TiNbVN<sub>3</sub> (Imm2), biaxially strained by +4.5% in the (100) plane
functional: LDA
electronic density of states near the Fermi level (within about 0.2 eV): 0.585 states/eV per atom
E<sub>strain</sub>: 69.60 meV per atom
mean in-plane normal stress in the tension-positive convention: 24.99 GPa

TiCu (Amm2), -3% uniaxial strain along [100]
functional: PBE
electronic density of states near the Fermi level (within about 0.2 eV): 1.045 states/eV per atom
E<sub>strain</sub>: 4.854 meV per atom
σ (uniaxial, tension positive): -3.461 GPa